DFT results

Q: What does r²SCAN give for the (001) surface of CuAsSe (Pbcn) (ending in Cu over AsSe and Se)?
A: The azimuthally averaged tensile surface stress is 0.8 N/m.

Q: What does r²SCAN give for La₂MgZnSe₅(010) surface (Cmc2₁) (Se-terminated, with Mg beneath)?
A: The azimuthally averaged tensile surface stress is 2.0 N/m.

Task: estimate the r²SCAN result for YNiIn(101̄0) surface (P6̄2m) (Y-terminated, with Ni beneath).
Answer: azimuthally averaged tensile surface stress 0.6 N/m

Task: estimate the r²SCAN result for the (001) surface of BaOs2P2 (I4/mmm) (ending in half a plane of Ba over P).
Answer: azimuthally averaged tensile surface stress 1.0 N/m

Task: estimate the r²SCAN result for BaAgP₃O₉(011) surface (P2₁2₁2₁) (BaO-terminated, with O beneath).
Answer: azimuthally averaged tensile surface stress -0.1 N/m

Q: What does r²SCAN give for the (011) surface of Au2InSn (Pmmn) (ending in Sn over 2 Au)?
A: The azimuthally averaged tensile surface stress is 1.6 N/m.

Q: What does r²SCAN give for CaIn(111) surface (Pm3̄m) (terminated by a half layer of In, with Ca beneath)?
A: The azimuthally averaged tensile surface stress is 1.0 N/m.

Task: estimate the r²SCAN result for double perovskite Ba₂YBiO₆(111) surface (terminated by a half layer of Bi, with BaO₃ beneath).
Answer: azimuthally averaged tensile surface stress 0.5 N/m

Task: estimate the r²SCAN result for V₅S₄(110) surface (I4/m) (S-terminated, with V beneath).
Answer: azimuthally averaged tensile surface stress -0.8 N/m

Task: estimate the r²SCAN+rVV10 result for C₁₃H₁₀CdFNO₅(001) surface (P1̄) (H-terminated, with CHF, 2 C and 2 C beneath).
Answer: azimuthally averaged tensile surface stress 0.1 N/m

Task: estimate the r²SCAN result for the (001) surface of NdOs4B4 (P42/n) (ending in Os2B2 over Nd).
Answer: azimuthally averaged tensile surface stress 2.7 N/m

Q: What does r²SCAN give for the (101) surface of LaTi2Ir2 (I4/mmm) (ending in half a plane of La over Ti)?
A: The azimuthally averaged tensile surface stress is 1.8 N/m.